r²SCAN+rVV10 run on Zr2TeS3 in C2/m finished: hole mass (along b) = 0.11 m_e, hole mass (at 2° from c) = 0.32 m_e, hole mass (at 2° from the normal to the bc plane) = 12 m_e
r²SCAN+rVV10 run on RbHg2AlSe4 in I222 finished: hole mass (along c) = 1.3 m_e, hole mass (along b) = 1.4 m_e, hole mass (along a) = 1.8 m_e
r2SCAN run on EuBiV2O8 in I-4m2 finished: hole mass (in the ab plane) = 2.6 m_e, hole mass (along c) = 1.1 m_e
r2SCAN run on Li2MgSiSe4 in Pmn21 finished: hole mass (along a) = 0.57 m_e, hole mass (along c) = 3.4 m_e, hole mass (along b) = 31 m_e
r2SCAN run on Cs3Mo2O7Br in P63/mmc finished: hole mass (in the ab plane) = 24 m_e
r²SCAN+rVV10 run on Cs6SF4 in Cmcm finished: hole mass (along a) = 1.4 m_e
r2SCAN run on KNaNpO3 in P21/m finished: hole mass (along b) = 3.9 m_e
r2SCAN run on Ce2ThO6 in I4/mmm finished: hole mass (in the ab plane) = 1.4 m_e, hole mass (along c) = 4.9 m_e
r²SCAN+rVV10 run on SrPuCl6 in R-3 finished: hole mass (in the ab plane) = 13 m_e, hole mass (along c) = 2.6 m_e
r2SCAN run on β-WSi2 finished: hole mass (in the ab plane) = 0.54 m_e, hole mass (along c) = 0.40 m_e
r2SCAN run on Lu3B5O12 in Pmna finished: hole mass (along c) = 3.4 m_e, hole mass (along a) = 17 m_e, hole mass (along b) = 20 m_e
r2SCAN run on LiHgPd2F8 in C2/m finished: hole mass (along c) = 3.4 m_e
r²SCAN+U run on FeTaO4 in P2/c finished: hole mass (at 20° from [10−1]) = 1.6 m_e, hole mass (at 23° from the normal to the bc plane) = 2.1 m_e, hole mass (along b) = 5.4 m_e
r2SCAN run on NaSrBO3 in P21/c finished: hole mass (along a) = 2.2 m_e, hole mass (along b) = 2.6 m_e
r²SCAN+rVV10 run on Cs4I3Br in Cmmm finished: hole mass (along c) = 3.1 m_e, hole mass (along b) = 9.5 m_e, hole mass (along a) = 10 m_e
r²SCAN+U run on ZnNiF4 in P-1 finished: hole mass (at 25° from [101]) = 3.5 m_e, hole mass (at 12° from [1−1−1]) = 8.1 m_e